Calculated properties

r2SCAN gives HfPd2Zn3 in P6/mmm a real part of the dielectric function at 633 nm of -4.9 and an absorptive part ε_2 of the complex permittivity for 633 nm light of 13.

r2SCAN gives TlLa3O6 in Cmc21 an energy above the convex hull of 0.0 meV atom⁻¹, a cohesion energy of 6.07 eV per atom, a density ρ of 7.15 g/cm³ and a DFT+SOC formation energy of -2.975 eV per atom.